Simulation summary

| compound | symmetry | theory | modulus of rigidity [GPa] | modulus of elasticity in tension [GPa] | Poisson's coefficient ν | density [g/cm³] | bulk modulus [GPa] | A^U |
|---|---|---|---|---|---|---|---|---|
| SrYAl$_{6}$ | Pmm2 | r2SCAN meta-GGA | 36.1 | 90.2 | 0.25 | 3.28 | 59.4 | 0.78 |